First-principles data

LiGaO2 [Pmc21] / a calculation of effective masses (r²SCAN on HSE06's structure, without spin-orbit coupling) / hole effective mass in the lightest direction 1.32 m0 / hole effective mass in the heaviest direction 8.62 m0 / VB1–VB2 splitting at the VBM 0.04 eV / minimum energy separation to the next conduction band for states near the CBM 2.99 eV / minimum VB1–VB2 splitting over states near the VBM 0.02 eV